Computed values

Q: What does PBEsol give for LiRuC₂O₆ (R3̄) (remark: without LO-TO splitting)?
A: The top zone-centre optical mode is 1359 1/cm.

Task: estimate the vdW-DF2 result for TaNbAs2 (Imm2) (-2.4% biaxial strain in the (001) plane) (remark: without LO-TO splitting).
Answer: top zone-centre optical mode 246 1/cm

Q: What does rVV10 give for C₃F₃BrN₂S₃ (P2₁/m) (remark: without LO-TO splitting)?
A: The top zone-centre optical mode is 1383 1/cm.

Q: What does PET-OMat-S (machine-learned potential) give for Pd₂AuSn (P4/mmm) (remark: without LO-TO splitting)?
A: The top zone-centre optical mode is 158 1/cm.

Q: What does HSE06+D3(BJ) give for C₂N₂O₆S₂ (C2/c) (6 GPa) (remark: without LO-TO splitting)?
A: The top zone-centre optical mode is 1809 1/cm.

Task: estimate the SevenNet-0 (machine-learned potential) result for Sb5AlN3As3 (P3m1) (remark: without LO-TO splitting).
Answer: top zone-centre optical mode 577 1/cm

Q: What does PET-OMat-S (machine-learned potential) give for CrFe₅Pd₂ (I4/mmm) (remark: without LO-TO splitting)?
A: The top zone-centre optical mode is 251 1/cm.

Q: What does PET-MAD-S 1.6 (machine-learned potential) give for Ga₅AlN₂Sb₄ (C2) (remark: without LO-TO splitting)?
A: The top zone-centre optical mode is 562 1/cm.